reaction Mo(CH2CHCH2)Cp(CO)2* → Mo(CH2CHCH)Cp(CO)2* + H* on Mo(110) precovered with 1.1 (Cp) per nm², 1.75 nm² cell by harmonic transition-state theory on r2SCAN+rVV10//rev-vdW-DF2 (remark: the same calculation in rev-vdW-DF2 missed its lab check on clean surfaces' barriers; may be too fast, as any rise to the separated fragments isn't counted) -> log10 of the reaction probability per collision from the gas (300 °C, if the layer doesn't block it) 0.0
reaction Ru(EtCp)(dmpd)* → Ru(cyclo[C(CHCH3)CHCHCHCH])(dmpd)* + H* on Ru(0001) precovered with 1.3 dmpd per nm², 1.59 nm² cell, dmpd: 2,4-dimethylpentadienyl by harmonic transition-state theory on optB88-vdW//rev-vdW-DF2 (remark: the same calculation in rev-vdW-DF2 missed its lab check on clean surfaces' barriers; any barrier to entering the layer is left out; may be too fast, as any rise to the separated fragments isn't counted) -> log10 of the reaction probability per collision from the gas (300 °C, if the layer doesn't block it) 0.0